First-principles data

When Ba$_2$GdO$_4$ [I4/mmm, no. 139] is calculated with DFT (r2SCAN), the magnetization M is 0.86 Bohr magnetons per atom.
When Ti$_3$RhC$_2$ [P6$_3$/mmc, no. 194] is calculated with DFT (r2SCAN), the Bader partial charge averaged over Ti sites is 1.65 e, the Bader partial charge averaged over Rh sites is -1.14 e and the Bader partial charge averaged over C sites is -1.90 e.
We ran DFT (r2SCAN) on TaNi$_9$Sn$_2$ [P4/mmm, no. 123] and found that its mean Ta Bader volume is 12.4 Å³, its mean Ni Bader volume is 11.8 Å³ and its mean Sn Bader volume is 14.9 Å³.
When NbPdPt [Cmcm, no. 63] is calculated with DFT (r2SCAN), the L* is 78, the colour parameter a* is -1, the CIE 1976 b* coordinate is 1 and the CIELAB chroma C* is 1.